Computed values

When an atomically thin sheet of ZnIn$_2$Se$_4$ (zinc indium selenide) [P3m1] (layer number N = 1) is calculated with r²SCAN+D3(BJ) (remark: doubtful), the workfunction is 6.5 eV.
When the (100) surface of Rh4Ni3Ge [I4/mmm] (5.7 Å film) is calculated with HSE03 (remark: doubtful), the workfunction is 4.8 eV.
When the (10-10) face of Fe-Ir-Ga compound FeIrGa [P-62m] (film thickness 16.4 Å) is calculated with r2SCAN, the workfunction is 4.9 eV.
We ran PBEsol on GeSiC(100) [I-4m2] (film thickness 6.6 Å) and found that its workfunction is 4.6 eV.